Calculated properties

| compound | system | functional | remark | result |
|---|---|---|---|---|
| layered hexagonal (held flat) ZnO with uncompensated vacancies on 2.08% of the O sites | fully relaxed Zn48O47 supercell | HSE06 on r2SCAN+rVV10 geometries | this method missed its lab check | theoretical bandgap (counting any defect levels) 2.05 eV |
| silicon | Re_{i} center, charge -1, spin 1, about Td symmetry, nucleus: Si with 4 Si at 2.35 to 2.36 Å, 8.17 Å from the atom with the most spin, mean of 12 alike | DD-PBE0 on HSE06 geometries | sensitive to the k-mesh | net unpaired spin inside the atomic Voronoi polyhedron 0.007 electrons |
| gas-phase dissociative ionization e⁻ + Rh(thd)(CO) → Rh(thd) + CO⁺ + 2 e⁻ | thd: 2,2,6,6-tetramethyl-3,5-heptanedionato | PBE0-D3(BJ)//ωB97X-D3(BJ) | not checked against measurements; a ground state's spin is unsure | thermodynamic threshold energy at 0 K 16.39 eV |
| a-Ta2O5 with a surface OH coverage of 4.7 per nm² | reaction BuPO3H2 → PC4H10O3* + H* (BuPO3H2 = butylphosphonic acid), cell footprint 1.27 nm², gas pressure set to 10 Pa | transition-state theory on optB88-vdW//r2SCAN+rVV10 | r2SCAN+rVV10 missed its lab check on sticking probabilities; a higher saddle may lie on the way; no saddle was found; one patch of a glass that a learned potential made; the product can fall back, so it assumes a further step that takes 1 s; the slab has a lower form | log₁₀ of the net reaction rate per surface site (s⁻¹) at 150 °C, side reactions ignored 4.3; log₁₀ of the net reaction rate per surface site (s⁻¹) at 250 °C, side reactions ignored 4.3; log₁₀ of the net reaction rate per surface site (s⁻¹) at 350 °C, side reactions ignored 3.9; log₁₀ of the net reaction rate per surface site (s⁻¹) at 450 °C, side reactions ignored 1.3 |